First-principles data

r2SCAN, for one domain at 0 K run on Na2O3Te [Cc] finished: magnitude of the longitudinal piezoelectric coefficient d_33 along c = 15.2 pC/N
rev-vdW-DF2 run on MoS4Ta [Pmma] finished: mean atomic volume = 18.6 Å³/atom
r²SCAN run on AgCl2K [P4/mmm], temperature: 300, carriers: holes, doping: 19 finished: μ_h (AMSET, 300 K, second-best axis) = 13 cm² V⁻¹ s⁻¹, relative contribution of polar optical phonons to hole scattering in the pure crystal at 300 K = 94 %, hole mobility at p = 10¹⁹ cm⁻³ and 300 K (AMSET) = 17 cm² V⁻¹ s⁻¹, AMSET electrical conductivity at 300 K for a hole concentration of 10¹⁹ cm⁻³ = 27 S/cm, p-type zT_max at 300 K for an assumed κ_lat = 0.25, DP constant for holes = 5.0 eV
r²SCAN run on LaOSbZn [P4/nmm] finished: computed Kane parameter E_p for the transition across the lowest direct bandgap = 0.00 eV, computed absorption onset relative to the band gap = 1.47 eV
r²SCAN run on Hf3NRh [Cmcm] finished: degree of current spin polarization (negative when minority-spin dominated) = 0.0 %, lowest plasma frequency ω_p along any direction = 2.22 eV, max. eigenvalue of the ω_p tensor = 3.80 eV, electron mean free path–resistivity product λρ_0 = 20.1 10⁻¹⁶ Ω m², ρ × λ (best axis) = 13.2 10⁻¹⁶ Ω m², resistivity times electron mean free path along the axis where the product is largest = 39.4 10⁻¹⁶ Ω m²
r²SCAN run on CsI3 [Pnma] finished: TD-DFT reflectivity R at λ = 58.4 nm = 4.3 %, TD-DFT reflectivity R at λ = 30.4 nm = 0.08 %, TD-DFT optical penetration depth δ_p at λ = 58.4 nm = 19.9 nm, TD-DFT optical penetration depth δ_p at λ = 30.4 nm = 214.0 nm, absorption length ratio L_abs(30.4 nm)/L_abs(58.4 nm) = 10.8
r2SCAN+rVV10 run on AgCuNa4Sb2 [C2/m] finished: mean atomic volume = 24.8 Å³/atom
r²SCAN run on PdPtY2 [Fm-3m] finished: crystal density = 9.38 g/cm^3, E_compound − E_competing phases = 47 meV per atom, cohesive energy = 5.61 eV per atom, DOS at the Fermi level = 0.54 per eV per atom
r2SCAN+rVV10 run on Br6TaTl [C2/c] finished: crystal density = 5.92 g/cm^3, E_compound − E_competing phases = -24 meV per atom, cohesive energy = 3.50 eV per atom
GGA-PBEsol run on Li5NaSn2 [R3m], wavelength: 633, thickness: 10 finished: lowest principal plasma energy = 4.34 eV, second-highest principal plasma energy divided by the highest = 1, photon-energy span of the optically clear window above the lowest-lying plasmon mode = 0.00 eV, reflectance R at λ = 633 nm = 10 %, localised surface plasmon Q factor (−ε_1/ε_2) for 633 nm light = 0.00, L* = 59
r²SCAN run on elpasolite F6LuNaRb2 finished: crystal density = 4.77 g/cm^3, E_compound − E_competing phases = -16 meV per atom, cohesive energy = 4.79 eV per atom
r²SCAN run on Mg5Pd [P4/mmm] finished: crystal density = 3.15 g/cm^3, E_compound − E_competing phases = 39 meV per atom, cohesive energy = 2.36 eV per atom, DOS at the Fermi level = 0.29 per eV per atom